Calculated properties

formula  symmetry  method  result
L12-ordered CuAu3  -  DFT (PBEsol)  average Fermi velocity 8.959 10⁵ m/s; arithmetic mean of the Voigt and Reuss shear moduli 36.31 GPa; E_Hill 101.8 GPa; C11 203.5 GPa; C12 157.9 GPa; C44 49.57 GPa
tantalum tungsten molybdenum arsenide TaWMo2As4  P-6m2, #187  r2SCAN meta-GGA  theoretical bandgap energy 0.00 eV